{"compound": "vacuum-separated Hf0.5Zr0.5O2 (100) slab containing 6 cation planes and constructed from the non-centrosymmetric orthorhombic structure (space group Pca2_1)", "system": "polar axis c, Hf and Zr in alternate planes, 1×2 cell, bare, doped with 1 Ti for Hf per 51 Å² cell, dopants in the second cation layer at the face with the lower vacuum level before doping", "method": "PBEsol on r2SCAN+rVV10 geometries", "remark": "the same calculation in r2SCAN+rVV10 missed its lab check; the doped film is only metastable with the dopants in the middle", "E_seg (vs. middle of the film, negative = favorable) [eV per Ti]": -0.007}
{"compound": "vacuum-separated HfO2 (100) slab containing 6 cation planes and constructed from the non-centrosymmetric orthorhombic structure (space group Pca2_1)", "system": "polar axis c, 1×2 cell, bare, doped with 1 Ti for Hf per 51 Å² cell, dopants in the second cation layer", "method": "one-shot HSE06 on r2SCAN+rVV10 orbitals and geometries", "remark": "the same calculation in r2SCAN+rVV10 missed its lab check; the doped film is only metastable with the dopants in the middle", "E_seg (vs. middle of the film, negative = favorable) [eV per Ti]": -0.073}